{"compound": "polar orthorhombic hafnia", "space_group": "Pca2_1", "system": "Va_O–La_Hf complex, charge 0, spin 1/2, on the O site with 3 Hf at a mean 2.10 Å, about C1 symmetry, nucleus: O with 4 Hf at 2.04 to 2.25 Å, 5.47 Å from the atom with the most spin", "method": "HSE06", "remark": "the electron may be partly the host's own", "a_iso(¹⁷O) [MHz]": -8.62, "anisotropic ¹⁷O hyperfine coupling constant b (A∥ = a + 2b) [MHz]": -1.46, "e²qQ/h for ¹⁷O [MHz]": -1.05, "EFG asymmetry (V_xx − V_yy)/V_zz": 0.30, "net spin within the atom's Voronoi cell [electrons]": 0.009, "site-projected net spin of s character (PAW sphere) [electrons]": 0.001}
{"compound": "sapphire (aluminum oxide)", "system": "Cl_O–Ca_Al complex, charge +2, spin 1, about C1 symmetry, nucleus: O with 3 Al at 1.85 to 1.93 Å, 1 Ca at 2.09 Å and 1 O at 2.11 Å, 2.11 Å from the atom with the most spin", "method": "DD-PBE0 on HSE06 geometries", "a_iso(¹⁷O) [MHz]": -41.1, "anisotropic ¹⁷O hyperfine coupling constant b (A∥ = a + 2b) [MHz]": -30.0, "e²qQ/h for ¹⁷O [MHz]": -5.29, "net spin within the atom's Voronoi cell [electrons]": 0.351}
{"compound": "m-zirconium dioxide", "system": "point defect Hg_Zr, charge -1, spin 1/2, about C1 symmetry, nucleus: O with 3 Zr at 2.15 to 2.24 Å and 1 Hg at 2.32 Å, 2.66 Å from the atom with the most spin", "method": "HSE06", "remark": "this charge is never the stable one", "a_iso(¹⁷O) [MHz]": -22.5, "anisotropic ¹⁷O hyperfine coupling constant b (A∥ = a + 2b) [MHz]": -17.0, "e²qQ/h for ¹⁷O [MHz]": -2.55, "EFG asymmetry (V_xx − V_yy)/V_zz": 0.15, "net spin within the atom's Voronoi cell [electrons]": 0.101, "site-projected net spin of s character (PAW sphere) [electrons]": 0.003}
{"compound": "rutile titania", "space_group": "P4_2/mnm", "system": "substitutional vanadium on the Ti site, charge 0, spin 1/2, about C2v symmetry, nucleus: O with 1 V at 1.73 Å and 2 Ti at 2.11 to 2.12 Å, 1.73 Å from the atom with the most spin", "method": "DD-PBE0 on HSE06 geometries", "remark": "its structure isn't quite that of the measured centre", "a_iso(¹⁷O) [MHz]": 7.54, "anisotropic ¹⁷O hyperfine coupling constant b (A∥ = a + 2b) [MHz]": 2.69, "e²qQ/h for ¹⁷O [MHz]": 1.02, "net spin within the atom's Voronoi cell [electrons]": -0.050}
{"compound": "zircon-type hafnium orthosilicate", "system": "Va_O–F_O complex, charge 0, spin 1/2, about Cs symmetry, nucleus: O with 1 Si at 1.69 Å and 2 Hf at 2.11 to 2.25 Å, 1.69 Å from the atom with the most spin, mean of 2 alike", "method": "DD-PBE0 on HSE06 geometries", "remark": "this charge is never the stable one", "a_iso(¹⁷O) [MHz]": -3.13, "anisotropic ¹⁷O hyperfine coupling constant b (A∥ = a + 2b) [MHz]": -3.55, "e²qQ/h for ¹⁷O [MHz]": -3.33, "net spin within the atom's Voronoi cell [electrons]": 0.024}
{"compound": "alpha-quartz germania", "system": "F_O–F_O complex, charge +1, spin 1/2, about C1 symmetry, nucleus: O with 2 Ge at 1.75 Å, 1.75 Å from the atom with the most spin", "method": "HSE06", "remark": "this charge is never the stable one", "a_iso(¹⁷O) [MHz]": -75.9, "anisotropic ¹⁷O hyperfine coupling constant b (A∥ = a + 2b) [MHz]": -13.8, "e²qQ/h for ¹⁷O [MHz]": -7.36, "EFG asymmetry (V_xx − V_yy)/V_zz": 0.73, "net spin within the atom's Voronoi cell [electrons]": 0.082, "site-projected net spin of s character (PAW sphere) [electrons]": 0.009}
{"compound": "β-Ga2O3", "space_group": "C2/m", "system": "As on Ga's site, charge +1, spin 1/2, on the Ga site with 4 O at a mean 1.84 Å, about Cs symmetry, nucleus: O with 1 As at 1.77 Å and 2 Ga at 1.90 to 2.11 Å, 1.77 Å from the atom with the most spin, mean of 2 alike", "method": "DD-PBE0 on HSE06 geometries", "remark": "this charge is never the stable one", "a_iso(¹⁷O) [MHz]": -51.6, "anisotropic ¹⁷O hyperfine coupling constant b (A∥ = a + 2b) [MHz]": -9.97, "e²qQ/h for ¹⁷O [MHz]": 7.89, "net spin within the atom's Voronoi cell [electrons]": 0.055}
{"compound": "HfZrO4", "space_group": "Pc", "system": "F on O's site next to N on O's site, polar orthorhombic phase, Hf and Zr in alternate (001) planes, charge -1, spin 1/2, on the O site with 1 Hf and 2 Zr at a mean 2.11 Å and the O site with 2 Hf and 2 Zr at a mean 2.19 Å, about C1 symmetry, nucleus: O with 2 Hf at 2.13 to 2.18 Å and 2 Zr at 2.14 to 2.18 Å, 2.18 Å from the atom with the most spin", "method": "DD-PBE0 on HSE06 geometries", "a_iso(¹⁷O) [MHz]": -1.96, "anisotropic ¹⁷O hyperfine coupling constant b (A∥ = a + 2b) [MHz]": -6.55, "e²qQ/h for ¹⁷O [MHz]": -0.79, "net spin within the atom's Voronoi cell [electrons]": 0.080}